Computed values

At the DFT-PBEsol level, Y3Rh2In (P4/mmm) shows a min. optical phonon freq. at Γ (imag. as negative) of 61.32 cm^-1, a phonon resistivity ρ_ph perpendicular to c at T = 300 K of 17.56 μΩ·cm, a phonon resistivity ρ_ph parallel to c at T = 300 K of 34.85 μΩ·cm, an EPC constant λ of 0.253 and an electron mean free path λ (300 K) of 9.195 nm.
At the MACE-MPA-0 (machine-learned potential) level, ordered W0.25Mo0.75N (P-3m1) shows a min. optical phonon freq. at Γ (imag. as negative) of 95.73 cm^-1.
At the DFT-PBEsol level, Ag2CuAsTe4 (I-4) shows a min. optical phonon freq. at Γ (imag. as negative) of 28.52 cm^-1.
At the SevenNet-0 (machine-learned potential) level, YScInAl (P4mm) shows a min. optical phonon freq. at Γ (imag. as negative) of 80.01 cm^-1.
At the MACE-MPA-0 (machine-learned potential) level, InGaNAs (R3m) shows a min. optical phonon freq. at Γ (imag. as negative) of 35.54 cm^-1.
According to hybrid DFT (HSE06), Pd3PtAg2S6 (P-3m1) (at p = 8 GPa) has a min. optical phonon freq. at Γ (imag. as negative) of 66.18 cm^-1.
At the MACE-MPA-0 (machine-learned potential) level, MoGeC2 (P3m1) shows a min. optical phonon freq. at Γ (imag. as negative) of -139.5 cm^-1.
According to PET-OMat-S+D3(BJ) (machine-learned potential), Zr3SSe5 (P3m1) (-1% isotropic strain within the (0001) plane) has a min. optical phonon freq. at Γ (imag. as negative) of 27.13 cm^-1.
At the hybrid DFT (HSE06) level, Bi2AsS (R-3m) shows a min. optical phonon freq. at Γ (imag. as negative) of -60.92 cm^-1.
According to hybrid DFT (HSE06), CoNi2Ga (P4/mmm) (under uniaxial strain of -3% in the [001] direction, other dimensions fixed) (remark: doubtful) has a min. optical phonon freq. at Γ (imag. as negative) of 159.3 cm^-1.
At the DFT (r2SCAN) level, β-HfMo2O8 (C2/c) (-2% isotropic strain within the (001) plane) shows a min. optical phonon freq. at Γ (imag. as negative) of 64.06 cm^-1.
At the DFT (r2SCAN) level, Sr4Sb2O (I4mm) (+1.2% biaxial strain in the (001) plane) shows a min. optical phonon freq. at Γ (imag. as negative) of 28.25 cm^-1, a direction-averaged optical dielectric constant of 7.150 and a mean long-wavelength refractive index of 2.674.